With DFT-PBEsol, we obtain for Fe5Ti4Zr [P4/mmm, no. 123] a bulk modulus B_0 of 201 GPa. With DFT-PBEsol, we obtain for RuMoTi2Sr4O12 [I4/mmm, no. 139] a bulk modulus B_0 of 190 GPa. With DFT-PBEsol, we obtain for Ag4CuIn [Amm2] a bulk modulus B_0 of 111 GPa. With PET-MAD-S 1.6 (machine-learned potential), we obtain for Zr2S [P-3m1, no. 164] a bulk modulus B_0 of 132 GPa.